DFT results

Si(100)-(2×1):H, one H per surface dimer atom, reaction Si-H* + Sn(NMe2)4 → Si-Sn(NMe2)3* + HNMe2 (ligand exchange on a hydrogen-ended surface), 1.18 nm² cell / RPBE//r2SCAN+rVV10 (remark: not checked against measurements) / activation barrier (from the adsorbed state) 0.30 eV / transition-state energy (relative to the separated reactants) 0.97 eV / reverse barrier (from the adsorbed products) 0.62 eV / overall barrier (largest rise from any state to a later one, desorption included) 1.01 eV
α-quartz SiO₂(0001) with a geminal silanol density of 9.7 nm⁻², etch step (*O)SiF3 + HBr(g) → *OH + SiBrF3(g) (HBr breaking the last Si-O back bond; once the site has reacted with 1 HF), 1.44 nm² cell / HSE06-D3(BJ)//r2SCAN+rVV10 with a CCSD(T) cluster correction (remark: r2SCAN+rVV10 missed its lab check on barriers) / activation barrier (from the adsorbed state) 1.75 eV / transition-state energy (relative to the separated reactants) 1.50 eV / reverse barrier (from the adsorbed products) 1.48 eV / overall barrier (largest rise from any state to a later one, desorption included) 1.75 eV
bare Ge(100) with asymmetric dimers in a p(2×2) arrangement, reaction MoO2Cl* → MoO2* + Cl* (further dissociation; following MoO2Cl2 → MoO2Cl* + Cl*; the grafted Mo is bonded to three Ge of the surface), 1.28 nm² cell / HSE06-D3(BJ)//r2SCAN+rVV10 (remark: not checked against measurements; a lower path may exist) / activation barrier 1.17 eV / reverse barrier 0.84 eV
otherwise clean Si(001)-2×1 with one Ga atom in the nearest like top site not bonded to the site, reaction Cl* + H* → HCl(g) (recombinative desorption) at neighbouring atoms of two dimers in one row (Si-Cl and Si-H), 2.36 nm² cell / HSE06-D3(BJ)//r2SCAN+rVV10 (remark: r2SCAN+rVV10 missed its lab check on barriers; the saddle may be that of another motion) / activation barrier 2.39 eV / reverse barrier (from the adsorbed products) 0.13 eV / overall barrier (largest rise from any state to a later one, desorption included) 2.70 eV